First-principles data

compound; symmetry; case; functional; remark; result
Pd2Se3S; P21, no. 4; ε_biax = -1.5% in the (001) plane; rev-vdW-DF2; -; mean in-plane stress σ_∥ (positive = tensile) -1.536 GPa
CdSnO3; Cm; -; SCAN; doubtful; direction-averaged hole mass m_h (harmonic mean) 1.767 m_e